Calculated properties

Compound  Case  Functional  Remark  ε_zz at the film center (relative to bulk at the same in-plane lattice) [%]
wurtzite Zn0.67Mg0.33O(0001) sandwiched between short-circuited Zr(0001) electrodes  8-cation-layer film, minority cations ordered in zigzag chains, hcp-Zr electrodes strained to the film lattice, monodomain  r2SCAN+rVV10  not checked against measurements; an interface reacted  0.4